Calculated properties

When rhombohedral Gd2Rh3Al [R-3m] (P = 7.5 GPa) is calculated with PBEsol+U+SOC, the DOS within ~0.2 eV of EF is 0.426 states/eV per atom, the highest spin moment of any atom is 6.892 μ_B and the highest atom-resolved orbital moment mL in absolute value is 0.008 μ_B. When cubic Fe2MnNi [Fm-3m] is calculated with DFT (PBEsol), the DOS within ~0.2 eV of EF is 2.050 states/eV per atom, the Fermi velocity averaged over the Fermi surface is 1.517 10⁵ m/s, the spin polarization ratio near the Fermi energy is -17.02 %, the isotropic shear modulus μ (Hill approximation) is 45.46 GPa, the Hill Young's modulus EH is 125.6 GPa and the elastic tensor component C11 is 180.6 GPa. We ran DFT (PBEsol) on WCu5 [Amm2] (-1.5% biaxial strain in the (100) plane) and found that its DOS within ~0.2 eV of EF is 0.543 states/eV per atom, its ΔE vs. the undeformed cell is 6.752 meV/atom and its mean biaxial stress (tension positive) is -5.866 GPa. When orthorhombic Fe2Pd3Ni3 [Pmmm] is calculated with HSE06 hybrid DFT, the DOS within ~0.2 eV of EF is 0.244 states/eV per atom, the spin polarization ratio near the Fermi energy is -22.99 % and the highest spin moment of any atom is 3.656 μ_B.